HSE06 gives a (110) slab of CuAg (P4/mmm, No. 123) (slab thickness = 8.2 Å) a work function of 4.23 eV. r²SCAN predicts that a thin film exposing the (100) face of In$_8$Se (ca. 11 Å thick) has a work function of 4.00 eV. PBEsol gives a (11-20) slab of Cu$_3$Ag (R-3m, No. 166) (slab thickness = 4.0 Å) a work function of 4.42 eV. PBEsol gives a thin film exposing the (110) face of CuGd (about 12 Å thick, with indium in place of the outermost copper) a work function of 3.45 eV. r²SCAN+D3(BJ) predicts that a (100) slab of Y$_4$SiAs$_2$Se (I-4m2, No. 119) (slab thickness = 8.6 Å) has a work function of 3.67 eV. r²SCAN predicts that a (100) slab of Mo$_5$Sc (C2/m, No. 12) (slab thickness = 9.6 Å) has a work function of 3.94 eV. HSE06 predicts that a (0001) slab of AgRu$_2$Y$_4$ (R-3m, No. 166) (slab thickness = 7.7 Å) has a work function of 2.68 eV. r²SCAN+rVV10 predicts that the (100) surface of Ru4FeIr4 (I4/mmm) (8.0 Å film) has a work function of 4.69 eV. AM05 gives a (110) slab of Ag$_5$La$_4$Sr (P4/mmm, No. 123) (slab thickness = 5.3 Å) (remark: doubtful: the cells may differ in a second way, such as a distortion that only some of them made, so their differences needn't come from the stated change) a work function of 1.92 eV. r²SCAN+SOC predicts that a (10-10) slab of BiSn$_2$Cu$_3$ (P6$_3$/mmc, No. 194) (slab thickness = 3.6 Å) (remark: doubtful: the k-mesh, or the interpolation on it, may be too coarse) has a work function of 4.39 eV. PBEsol predicts that a thin film exposing the (100) face of Pd$_4$SrSi$_4$ (film thickness ~8 Å, plane indexed on the ordered lattice, Pt replacing the outermost Pd atoms) has a work function of 4.45 eV. HSE06 gives the (001) surface of BaNiGa2 (Cmcm) (14.1 Å film) a work function of 3.12 eV.